First-principles data

Within harmonic transition-state theory on RPBE//rev-vdW-DF2, breakdown of CH3C(C)CHCC already adsorbed on ruthenium (0001) into CH3C(C)CHC* and adsorbed C is found to have a log10(k1/s⁻¹), forward step, T = 200 °C of 3.4, a log10(k1/s⁻¹), forward step, T = 300 °C of 5.1, a log10(k1/s⁻¹), forward step, T = 400 °C of 6.3 and a log10 of the reverse rate constant in s⁻¹ at 300 °C, per site at unit coverages of 0.1.

the reaction Si(CH3)(N(CH3)2)* → SiN(CH3)2* + CH3* on Mo(110) was studied in harmonic transition-state theory on rev-vdW-DF2 (remark: this method missed its lab check on barriers), where its log10(k1/s⁻¹), forward step, T = 200 °C equals 3.9, its log10(k1/s⁻¹), forward step, T = 300 °C equals 5.5, its log10(k1/s⁻¹), forward step, T = 400 °C equals 6.7 and its log10 of the reverse rate constant in s⁻¹ at 300 °C, per site at unit coverages equals 2.4.